DFT-r2SCAN gives tetragonal RbLiWO4 in I-4 a static dielectric constant of 5.1.

DFT-PBEsol predicts that tetragonal Cs2PtF4Cl2 in I4/mmm (-2% [001] uniaxial strain) has a static dielectric constant of 6.9.

DFT-r2SCAN predicts that spinel Ge3N4 (at a pressure of 2.5 GPa) has a static dielectric constant of 14.5. Measurements on Ge3N4 (phase not stated) find a static permittivity of 6.5 (film).

LDA+U predicts that tetragonal CsNaHgS2 in I-4m2 (remark: doubtful) has a static dielectric constant of 13.7.

DFT-PBEsol gives tetragonal CsRbGeBr4 in I4mm (-1% biaxial strain parallel to (110)) (remark: doubtful) a static dielectric constant of 28.2.

DFT-PBEsol predicts that tetragonal K2CdSnS4 in I-42m (+1.5% biaxial strain parallel to (110)) has a static dielectric constant of 9.5.

DFT-PBEsol gives tetragonal NaMg2InS4 in I-42m a static dielectric constant of 7.0.

DFT-r2SCAN gives orthorhombic MgO2 in Immm a static dielectric constant of 10.4.

DFT-PBEsol gives rhombohedral Al6WO12 in R-3 (at a pressure of 4 GPa) a static dielectric constant of 19.7.

DFT-r2SCAN gives orthorhombic CsRbSbF5 in Amm2 (+0.8% biaxial strain parallel to (100)) a static dielectric constant of 7.3.

DFT-r2SCAN predicts that rhombohedral Rb2InBiI6 in R-3 (remark: doubtful) has a static dielectric constant of 20.7.

DFT-r2SCAN predicts that monoclinic BeMg3SeTe3 in Cm has a static dielectric constant of 8.0.

r2SCAN+D3(BJ) gives tetragonal Sr2H2BrI in P4mm a static dielectric constant of 8.5.

DFT-PBEsol predicts that rhombohedral MgIn2HfO6 in R3 has a static dielectric constant of 14.6.

DFT-r2SCAN predicts that cubic BaSrMgMoO6 in F-43m has a static dielectric constant of 27.8.

DFT-PBEsol predicts that monoclinic RbLiZnS2 in C2/c has a static dielectric constant of 9.4.